| Crystal | Space group | Case | Functional | Remark | Specific surface energy [J/m²] |
|---|---|---|---|---|---|
| (110) B2 cobalt monoaluminide surface | Pm-3m, cubic | 10.0 Å thick film | DFT-PBE | doubtful: it includes the strain energy of another functional's geometry | 2.16 |
| cubic rubidium hexaiodoplatinate(IV) | Fm-3m, cubic | (111) surface plane, 12.9 Å thick film | DFT-PBEsol | - | 0.07 |